Calculations on the reaction Si-O-H* + InMe3 → Si-O-InMe2* + CH4 (next cycle's ligand exchange; following O-H* + SiCl4 → O-SiCl3* + HCl and then O-SiCl3* + H2O → O-SiCl2(OH)* + HCl and then O-SiCl2(OH)* + H2O → O-SiCl(OH)2* + HCl and then O-SiCl(OH)2* + H2O → O-Si(OH)3* + HCl; the grafted Si is bonded to one O of the surface) on (101) face of α-cristobalite (SiO2) bearing 4.9 single silanols (≡Si–OH) per square nanometre (periodic cell with a 1.63 nm² cross section) with transition-state theory on RPBE//r2SCAN+rVV10 (remark: r2SCAN+rVV10 missed its lab check on barriers) yield a log10 of the number of barrier crossings per second per free site from the gas at 1 Torr and 100 °C of -7.8, a log10 of the number of barrier crossings per second per free site from the gas at 1 Torr and 200 °C of -6.0, a log10 of the number of barrier crossings per second per free site from the gas at 1 Torr and 300 °C of -4.8 and a log10 of the number of barrier crossings per second per free site from the gas at 1 Torr and 400 °C of -3.9.